Computed values

tetragonal AgCu2Ti in I-4m2, no. 119; OFR2; density of states N(E) averaged over approximately EF ± 0.2 eV: 0.822 states/eV per atom; mean Fermi velocity ⟨vF⟩: 2.866 10⁵ m/s
tetragonal Nb5Ru in P4/mmm, no. 123; OFR2; density of states N(E) averaged over approximately EF ± 0.2 eV: 0.791 states/eV per atom